amorphous InGaZnO4 quenched at 270 K/ps, Ga atom (neighbours O at 1.84, 1.86 and 1.87 Å; H at 1.59 Å; nearest metal Zn at 2.93 Å; 1.59 Å from the defect) at an O vacancy holding one H (charge -1; as H on metal; the missing O was bonded to 2 In, 1 Ga and 1 Zn; nearest metals Ga at 1.8 Å, Zn at 1.9 Å, In at 2.3 Å, In at 3.5 Å and In at 3.6 Å) | r²SCAN (remark: not checked against measurements; a learned potential made the glass; metals trap two of the electrons, and in HSE06 such forms are almost never as stable as charge +1; includes a lasting rearrangement of the glass; without the cell's charged background, about 0.2 eV higher per unit of positive charge; with the core hole its sign may differ) | initial-state Ga 1s binding energy relative to the average for gallium in the defect-free film: 0.07 eV | Ga 1s binding energy shift in the initial-state approximation, relative to the same atom without the defect: 0.22 eV
Si3N4, primary N recoil, β-Si3N4 structure, on a threefold axis, bonded to 3 Si, 182-atom cell at 0 K, kicked about 3° off [11-20], 22° from pointing at a bonded neighbour, on a line that passes 0.2 Å from the N atom 4.8 Å ahead | r2SCAN molecular dynamics (remark: not checked against measurements; from the kinematics of one head-on collision with a free atom) | minimum xenon ion kinetic energy to reach the recoil threshold for any stable defect: 89.3 eV | electron beam energy threshold for any lasting displacement damage: 170 keV